With r2SCAN, we obtain for tetragonal CaGa intermetallic in I4/mmm a real permittivity ε′ at 633 nm of -9.2 and an absorptive part ε_2 of the complex permittivity for 633 nm light of 19.
With r²SCAN+rVV10 shifted to the HSE06 gap, we obtain for monoclinic Rb4Ge(P2S6)2 in C2/c an optical absorption edge at 1 μm⁻¹ (direct transitions only) of 3.32 eV, a calculated onset–gap separation (E_onset − E_gap) of 0.15 eV, an optical absorption edge at 10 μm⁻¹ (direct transitions only) of 3.99 eV, a direct absorption coefficient at 589 nm of 0.00 per μm and a maximum theoretical PV efficiency for a 0.5-micrometer-thick absorber (direct absorption only) of 2.1 %.
Calculations on LaScMnGe2 in I-4m2 with r2SCAN yield an elastic modulus c11 of 146 GPa, an elastic modulus c12 of 44.6 GPa, an elastic modulus c13 of 41.7 GPa, an elastic modulus c33 of 145 GPa, an elastic modulus c44 of 55.3 GPa and an elastic modulus c66 of 66.1 GPa.
Calculations on monoclinic Nb2V5Mo5 intermetallic in C2/m with r2SCAN yield a (ρλ)_max (worst transport axis) of 10.3 ×10⁻¹⁶ Ω m² and a spin polarization of the current of 21 %.
With r²SCAN+rVV10, we obtain for BaMn2Se3 in Cmcm an average Bader volume per Ba atom of 26.6 Å^3, an average Bader volume per Mn atom of 13.0 Å^3 and an average Bader volume per Se atom of 31.9 Å^3.
Calculations on orthorhombic Mg2GaSn2 intermetallic in Cmc2_1 with r2SCAN yield an avg. Bader charge (Mg) of 1.47 e, an avg. Bader charge (Ga) of -0.60 e and an avg. Bader charge (Sn) of -1.17 e.
Calculations on Mg7Al10 in R-3m with r2SCAN yield a (ρλ)_max (worst transport axis) of 17.9 ×10⁻¹⁶ Ω m².
With r2SCAN, we obtain for monoclinic LiSr2Be(B2O5)(BO3) in P2_1/c a valence-band separation E_v1 − E_v2 of 0.00 eV.